Crystal  Space group  Functional  Result
Sn3GaSr  No. 12  r²SCAN  Ga 4s electron count per atom (filled states) 1.2; gallium 4s band centre (filled states only, Fermi level at zero) -6.18 eV; Ga 4p electron count per atom (filled states) 2.2; gallium 4p band centre (filled states only, Fermi level at zero) -3.24 eV; Sn 5s electron count per atom (filled states) 1.6; tin 5s band centre (filled states only, Fermi level at zero) -6.95 eV
Hf3GeP2  No. 71  r²SCAN  Hf 5d electron count per atom (filled states) 3.1; hafnium 5d band centre (filled states only, Fermi level at zero) -3.79 eV; Ge 4s electron count per atom (filled states) 1.3; germanium 4s band centre (filled states only, Fermi level at zero) -9.51 eV; Ge 4p electron count per atom (filled states) 3.1; germanium 4p band centre (filled states only, Fermi level at zero) -3.16 eV
AgB2S4O16  No. 2  r²SCAN  Ag 4d electron count per atom (filled states) 9.4; occupied Ag 4d band center relative to the valence band maximum -2.28 eV; B 2p electron count per atom (filled states) 1.1; occupied B 2p band center relative to the valence band maximum -8.07 eV; S 3p electron count per atom (filled states) 1.3; occupied S 3p band center relative to the valence band maximum -6.76 eV
CaCs4Ge3Br12  No. 229  r2SCAN+rVV10  Cs 5p electron count per atom (filled states) 6.0; occupied Cs 5p band center relative to the valence band maximum -8.03 eV; Ge 4s electron count per atom (filled states) 1.9; occupied Ge 4s band center relative to the valence band maximum -6.78 eV; Ge 4p electron count per atom (filled states) 1.7; Br 4p electron count per atom (filled states) 5.5
Bi3TiO7  C2221  r²SCAN  O 2p electron count per atom (filled states) 4.9; oxygen 2p band centre (filled states only, Fermi level at zero) -2.99 eV
TbPO4  No. 14  r²SCAN  Tb 5d electron count per atom (filled states) 1.1; occupied Tb 5d band center relative to the valence band maximum -3.40 eV; P 3p electron count per atom (filled states) 1.0; occupied P 3p band center relative to the valence band maximum -5.03 eV; O 2p electron count per atom (filled states) 5.0; occupied O 2p band center relative to the valence band maximum -2.68 eV
Ga9Rh2Ba  No. 191  r²SCAN  Ba 5p electron count per atom (filled states) 5.9; barium 5p band centre (filled states only, Fermi level at zero) -14.25 eV; Rh 4d electron count per atom (filled states) 8.3; rhodium 4d band centre (filled states only, Fermi level at zero) -3.66 eV; Ga 4s electron count per atom (filled states) 1.1; gallium 4s band centre (filled states only, Fermi level at zero) -6.55 eV
Na3BiAsO7B  No. 11  r²SCAN  Bi 6s electron count per atom (filled states) 1.8; occupied Bi 6s band center relative to the valence band maximum -8.02 eV; Bi 6p electron count per atom (filled states) 1.3; occupied Bi 6p band center relative to the valence band maximum -3.76 eV; B 2p electron count per atom (filled states) 1.1; occupied B 2p band center relative to the valence band maximum -3.75 eV
Ru4Ba7O15Cl2  No. 166  r²SCAN  Cl 3p electron count per atom (filled states) 5.8; chlorine 3p band centre (filled states only, Fermi level at zero) -4.28 eV
C12H9GdN2O8  No. 9  r2SCAN+rVV10  Gd 4f electron count per atom (filled states) 7.1; occupied Gd 4f band center relative to the valence band maximum -3.14 eV; C 2p electron count per atom (filled states) 2.4; occupied C 2p band center relative to the valence band maximum -5.52 eV; O 2p electron count per atom (filled states) 4.8; occupied O 2p band center relative to the valence band maximum -4.06 eV
Mg11Y3  No. 71  r²SCAN  Y 4d electron count per atom (filled states) 2.6; yttrium 4d band centre (filled states only, Fermi level at zero) -1.09 eV
AgPdTi2F11  C2/m  r²SCAN  F 2p electron count per atom (filled states) 5.5; occupied F 2p band center relative to the valence band maximum -4.65 eV